DFT results

With r2SCAN, we obtain for the (121) ScMg3Au2 surface (Pmc21, orthorhombic) a specific surface energy of 1.1 J m-2.
Calculations on the (112) surface of CrNi6Cu (P4/mmm) with r2SCAN yield a specific surface energy of 2.2 J m-2.
Calculations on the (331) surface of TiNbRe2 (Fm-3m) with r2SCAN yield a specific surface energy of 3.4 J m-2.
Calculations on the (100) NaCl-type cadmium(II) selenide surface with r2SCAN yield a specific surface energy of 0.3 J m-2.